{"formula": "K₄SnSiS₆", "sg": "P1", "case": "recoil-free γ-ray resonance absorption by tin-119", "xc": "r2SCAN+rVV10", "isomer shift against CaSnO3 or SnO2 (Sn) [mm/s]": 1.27, "quadrupole splitting (Sn) [mm/s]": 1.31, "field gradient Vzz (Sn) [×10²¹ V/m²]": -13.9, "field gradient's asymmetry (Sn)": 0.93}
{"formula": "Sr₃SnGe₃", "sg": "Cmcm", "case": "recoil-free γ-ray resonance absorption by tin-119", "xc": "r2SCAN", "isomer shift against CaSnO3 or SnO2 (Sn) [mm/s]": 2.20, "quadrupole splitting (Sn) [mm/s]": 2.07, "field gradient Vzz (Sn) [×10²¹ V/m²]": -24.9, "field gradient's asymmetry (Sn)": 0.19}